First-principles data

TS for inward diffusion of H at Pd(111), weakest-bound atom of a 15.1 atoms/nm² H adlayer (9 per supercell), between its preferred adsorption site and its preferred subsurface site in the top 2.15 Å, others still adsorbed by rev-vdW-DF2 -> largest displacement of a host atom (in the cell, from all its H atoms together) 0.11 Å, strain energy of the host lattice (in the cell, from all its H atoms together) 0.14 eV
the transition state for diffusion of O into the Co/Si-terminated CoSi2(110) surface, the most weakly bound atom of an adsorbed layer of 4.9 O atoms/nm² (4 per cell), with the others left on the surface, between its most stable site on the surface and that up to 2.15 Å deep by rev-vdW-DF2 -> largest displacement of a host atom (in the cell, from all its O atoms together) 0.61 Å, strain energy of the host lattice (in the cell, from all its O atoms together) 2.53 eV
the transition state for diffusion of P into the stepped Ru(10-15) surface, 1.0 P atoms/nm², between its most stable site on the surface and that 2.15 to 4.3 Å deep by rev-vdW-DF2 -> largest displacement of a host atom 0.45 Å, strain energy of the host lattice 3.48 eV
atomic hydrogen incorporated interstitially just below the Si-terminated (011) facet of PtSi, with b < a < c, 10.1 H/nm² adsorbed layer (8 per cell), its most weakly bound atom at the lowest-energy site 2.37–4.73 Å deep, the rest of the layer staying on the surface by rev-vdW-DF2 -> largest displacement of a host atom (in the cell, from all its H atoms together) 0.38 Å, strain energy of the host lattice (in the cell, from all its H atoms together) 0.67 eV